Computed values

formula & system & functional & remark & binding energy (positive if bound) relative to 2 free F atoms (Fermi level at the VBM of amorphous InGaZnO4) [eV] & binding energy (positive if bound) relative to 2 free F atoms (Fermi level at mid-gap of amorphous InGaZnO4) [eV] & binding energy (positive if bound) relative to 2 free F atoms (Fermi level at the CBM of amorphous InGaZnO4) [eV] \\
\hline
V_O with 2 added F near the a-Al2O3/a-InGaZnO4 interface & within non-crystalline Al2O3, 5.1 Å from interface no. 1 & r²SCAN & one site in one model; a nearby site is lower; a lower state of another sort isn't counted; a lower structure may be missing; not checked against measurements & 7.37 & 8.88 & 10.39 \\